Simulation summary

## H-terminated Si(110) (except at the reaction site), reaction SiCl3* + H* → SiCl2* + HCl(g) (elimination from an adsorbed fragment; the group's Cl leaves with the other site's H, and its Si atom bonds to that site) at two bonded surface atoms (Si-SiCl3 and Si-H), 1.25 nm² cell
r2SCAN+rVV10 results
TS bond length of the new Cl-H bond: 1.75 Å
Si-Si distance at the transition state (a bond that the reaction forms): 2.55 Å
TS bond length of the scissile Si-Cl bond: 2.78 Å
TS bond length of the scissile Si-H bond: 1.78 Å
TS imaginary frequency (lower bound): 648 cm⁻¹

## H-terminated Ge(001)-(2×1) except at the reaction site, reaction SiH2Cl* → SiH* + HCl(g) (elimination from an adsorbed fragment; the group's Cl leaves with one of its own H atoms) at the two atoms of one dimer (Ge-SiH2Cl and Ge-H), 2.56 nm² cell
r2SCAN+rVV10 results
transition-state interatomic distance of the Cl–H bond made in the reaction: 1.58 Å
d(Si–Cl) at the TS (bond cleaved): 2.76 Å
d(Si–H) at the TS (bond cleaved): 1.65 Å
lower bound on the TS imaginary frequency: 611 cm⁻¹

## H-terminated Si(001)-(2×1) except at the reaction site, reaction SiH2Cl* → SiH* + HCl(g) (elimination from an adsorbed fragment; the group's Cl leaves with one of its own H atoms) at the two atoms of one dimer (Ge-SiH2Cl and Ge-H), 2.36 nm² cell
r2SCAN+rVV10 results
transition-state interatomic distance of the Cl–H bond made in the reaction: 1.48 Å
d(Si–Cl) at the TS (bond cleaved): 2.74 Å
d(Si–H) at the TS (bond cleaved): 1.74 Å
lower bound on the TS imaginary frequency: 328 cm⁻¹